InGa2As2Sb in P3m1, #156, under uniaxial strain of +1.2% in the [1-100] direction
functional: PBE+D3(BJ)
V/N: 27.5 Å3/atom

ordered Ge0.75Si0.25O2 in Immm, #71
functional: PBE0@PBE
computed smallest direct gap: 4.502 eV

SrFeOTe in Cmcm, #63
functional: CHGNet 0.3.0 (machine-learned potential)
remark: doubtful: it relaxed to a cell whose proportions differ from the given one's by over 8%; without LO-TO splitting
top zone-centre optical mode: 442 1/cm

GaYN2 (gallium yttrium nitride) in P4/mmm, #123
functional: PET-MAD-S 1.6 (machine-learned potential)
V/N: 12.6 Å3/atom

cubic TaN
functional: PBE+SOC
electronic DOS in a window of about ±0.2 eV centered on the Fermi energy: 0.368 states/eV per atom
avg. Fermi velocity v_F: 10.01 10⁵ m/s

TiP (titanium phosphide) in P63/mmc, #194
functional: r2SCAN+rVV10
electronic DOS in a window of about ±0.2 eV centered on the Fermi energy: 0.384 states/eV per atom

In8TeSeS6 in Cm, #8, (010) plane strained biaxially by -1.5%
functional: r²SCAN
computed smallest direct gap: 1.734 eV

Al2PAs in P3m1, +2% biaxial strain in the (0001) plane, other dimensions held
functional: r²SCAN
static relative permittivity: 10.2

ordered Mo0.5W0.5N in P4/mmm, #123, P = 2.5 GPa
functional: PBE+SOC
electronic DOS in a window of about ±0.2 eV centered on the Fermi energy: 0.717 states/eV per atom

GeSi2O6 in C2, #5
functional: rigid-ion Morse (force field)
V/N: 13.7 Å3/atom

Ca4SbB3O10 in Cm, #8
functional: PBE
electron band mass: 0.90 m_0

intermetallic Mg2Pt in P6222, #180
functional: PBEsol
electronic DOS in a window of about ±0.4 eV centered on the Fermi energy: 0.350 states/eV per atom